{"compound": "SiH3CH2SiH2 + H⁺ + 2e⁻ channel in the electron ionization of gas-phase CH2(SiH3)2", "system": "parent molecule: 1,3-disilapropane", "method": "PBE0-D3(BJ)//ωB97X-D3(BJ)", "remark": "not checked against measurements", "reaction threshold energy from thermochemistry at 0 K [eV]": 17.33}